First-principles data

compound & space group & system & method & result \\
\hline
CuTe & - & 2D sheet, +1.5% in-plane biaxial strain & PBEsol & density of states within about 0.2 eV of the Fermi energy 0.338 states/eV per atom \\
CoFePtTi & No. 99 & uniaxial strain ε = +2% along [110] & PBE & density of states within about 0.2 eV of the Fermi energy 0.907 states/eV per atom; average Fermi velocity 2.144 10⁵ m/s; spin polarisation in the vicinity of the Fermi level -68.74 %; max. atomic spin moment ms 2.270 μ_B; elastic strain energy 3.272 meV/atom; axial stress under uniaxial loading (tensile positive) 4.142 GPa \\
ZrCuPb2 & P4/nmm & on the lattice of ZrCuSn2 & PBE & density of states within about 0.2 eV of the Fermi energy 0.515 states/eV per atom \\
SiV & No. 216 & - & PBEsol & density of states within about 0.2 eV of the Fermi energy 1.355 states/eV per atom; average Fermi velocity 1.949 10⁵ m/s; spin polarisation in the vicinity of the Fermi level 40.86 %; max. atomic spin moment ms 0.506 μ_B \\
GeSiTa & No. 22 & - & r²SCAN & density of states within about 0.2 eV of the Fermi energy 0.240 states/eV per atom \\
Si2Sn & No. 225 & - & rev-vdW-DF2 & density of states within about 0.2 eV of the Fermi energy 0.619 states/eV per atom; average Fermi velocity 10.35 10⁵ m/s \\
L12 ScAl3 & Pm-3m & at 4 GPa & r²SCAN & density of states within about 0.2 eV of the Fermi energy 0.285 states/eV per atom; average Fermi velocity 8.164 10⁵ m/s \\
Al4Co3Ni & No. 146 & - & LDA & density of states within about 0.2 eV of the Fermi energy 0.776 states/eV per atom \\
rock-salt BiY & - & - & PBEsol & density of states within about 0.2 eV of the Fermi energy 0.153 states/eV per atom; average Fermi velocity 7.386 10⁵ m/s; isotropic shear modulus μ (Hill approximation) 33.73 GPa; isotropic Young's modulus in the Voigt–Reuss–Hill (VRH) scheme 85.14 GPa; C11 146.8 GPa; C12 16.08 GPa \\
SbZn3 & No. 221 & - & r²SCAN+rVV10 & density of states within about 0.2 eV of the Fermi energy 0.306 states/eV per atom; average Fermi velocity 12.71 10⁵ m/s \\
MoZrS4 & Cmmm & at 2 GPa & r²SCAN & density of states within about 0.2 eV of the Fermi energy 0.737 states/eV per atom \\
MoPt & No. 187 & - & PBEsol & density of states within about 0.2 eV of the Fermi energy 0.757 states/eV per atom; average Fermi velocity 5.664 10⁵ m/s \\
In & No. 194 & - & PBE & density of states within about 0.2 eV of the Fermi energy 0.480 states/eV per atom; average Fermi velocity 11.30 10⁵ m/s \\
As2BNi6 & No. 189 & - & LDA & density of states within about 0.2 eV of the Fermi energy 0.248 states/eV per atom \\
AlFeLa2O6 & No. 148 & - & vdW-DF-cx & density of states within about 0.2 eV of the Fermi energy 0.599 states/eV per atom; spin polarisation in the vicinity of the Fermi level -12.49 %; max. atomic spin moment ms 3.252 μ_B \\
InLiSe & No. 123 & - & WC & density of states within about 0.2 eV of the Fermi energy 0.340 states/eV per atom; average Fermi velocity 7.160 10⁵ m/s \\